Computed values

Within r2SCAN meta-GGA, interstitial Pd (Pdᵢ) in CW [P6̄m2] is found to have a QTAIM atomic charge q(Pd) of -0.59 e, a Pd magnetic moment of 0 μ_B, a relaxation volume of 21.7 Å3, a shortest Pd-C interatomic distance of 1.93 Å and a shortest Pd-W interatomic distance of 2.40 Å.
Migration of the Pd interstitial in NiSi₂ [Fm3̄m] was studied in r2SCAN meta-GGA, where its q_Bader(Pd) at the transition state equals -0.89 e, its Pd magnetic moment at the saddle point equals 0 μ_B, its transition-state relaxation volume equals 18.5 Å3, its minimum Pd-Si distance at the transition state equals 2.30 Å and its minimum Pd-Ni distance at the transition state equals 2.46 Å.